r²SCAN+U+rVV10 predicts that the (100) face of Mn(SO4)2 in #12 (outermost layer O, subsurface S, O and 2 O) has an O surface-atom displacement along the outward normal, referenced to the slab center of 0.03 Å. DFT-r2SCAN predicts that a neutral scandium vacancy defect (v_Sc) in ScTiFe4 in #216 (Sc-rich) has a formation energy of the unrelaxed defect of 4.23 eV and a change in net magnetic moment of -0.1 μ_B. DFT-r2SCAN predicts that the (001) face of La2NiGa10 in #139 (outermost layer Ga, subsurface 2 Ga and Ga and, on the other side, outermost layer La, subsurface Ga) has an averaged surface energy E_surf of 1.10 J/m² and a half the trace of the mean surface stress tensor (tensile positive) of 0.8 N/m. r²SCAN with HSE06 band edges predicts that a substitutional carbon impurity at the oxygen site (C_O) in PtP2O6 in #53 (site 4g at 0.25 0.35 0.25, in the growth that favours it most) (remark: further charges may be stable) has a ΔEf(q = 0) with the Fermi energy at the VBM of 6.33 eV, a ΔEf(q = -1) with the Fermi energy at the VBM of 8.32 eV and a ΔEf(q = -2) with the Fermi energy at the VBM of 11.91 eV. r²SCAN with HSE06 band edges gives Mg on Ga's site in CaGa2O4 in Pna21 (site 4a at 0.15 0.24 0.35) an unpaired electron count at charge +2 of 1, an unpaired electron count at charge 0 of 1 and an unpaired electron count at charge -1 of 0.00. r²SCAN+rVV10 predicts that AsP in #12 has an energy above the hull (EAH) of 25 meV atom⁻¹, a cohesive energy of 3.28 eV/atom and a density of 4.08 g/cm³. DFT-r2SCAN predicts that a dilute Hf solute in Sc3GaN in Pm-3m (remark: it replaces Sc) has an enthalpy of dissolution per solute atom at saturation of 0.42 eV and a relaxation volume ΔV_rel of -0.6 Å³ per solute atom. r²SCAN+rVV10 gives the (11-20) face of ordered GeTe0.75Se0.25 in #160 (outermost layer a half layer of Te, subsurface Ge) a surface energy γ of 0.41 J/m². DFT-r2SCAN predicts that the (0001) face of SmRhIn in #189 (outermost layer Rh2In3, subsurface Sm3Rh) has a workfunction of 4.11 eV. r²SCAN with HSE06 band edges predicts that the oxygen self-interstitial (O_i) in Sr2O(CN2) in #166 (remark: further charges may be stable) has a trap level Et − Ev (0/2-) of 2.36 eV and a trap depth Ec − Et (0/2-) of 2.55 eV. DFT-r2SCAN gives the (11-1) surface of FeRuO4 in P21/c (ending in 0.75 O (out of O) over FeRuO2, from the bulk band edges) a valence band maximum below the vacuum level of 6.15 eV. DFT-HSE06 predicts that Te on As's site next to a vacancy of As in zinc-blende AlAs in F-43m (remark: the host may rearrange around Te_As–v_As(-1); Te_As–v_As can rearrange into a lower defect) has a trap level Et − Ev (0/-) of 1.78 eV and a trap depth Ec − Et (0/-) of 0.31 eV. r²SCAN+rVV10 with HSE06 band edges predicts that Zr on Er's site in CsErZnSe3 in Cmcm (remark: 4f levels left out) has a trap level Et − Ev (+/0) of 1.99 eV, a trap depth Ec − Et (+/0) of 1.06 eV, a trap level Et − Ev (0/-) of 2.79 eV and a trap depth Ec − Et (0/-) of 0.26 eV. r²SCAN with HSE06 band edges predicts that Si vacancy in Zn2Si2As3P in C2 has an emission linewidth at 300 K for hole capture by the -2 charge state of 0.22 eV. r²SCAN+rVV10 gives the (111) face of NiS6F2 in #12 (outermost layer F (out of SF), subsurface Ni, F (out of SF) and S, from the bulk band edges) an EA of 4.94 eV. r²SCAN with HSE06 band edges gives a substitutional chlorine impurity at the oxygen site (Cl_O) in orthorhombic Sc2Mo3O12 (site 8d at 0.17 0.36 0.2) a ZPL energy for hole capture by the 0 charge state of 3.92 eV, a lattice relaxation energy for hole capture by the 0 charge state of 1.09 eV, a mean phonon energy ħω for hole capture at q = 0 of 83 meV, a lower-bound Huang-Rhys factor for capture of a hole by the defect with charge 0 of 13.2, a classical activation barrier to radiationless hole capture at a centre of charge 0 of 1.83 eV and a peak emission energy Eem for hole capture at charge 0 (if radiative) of 2.83 eV.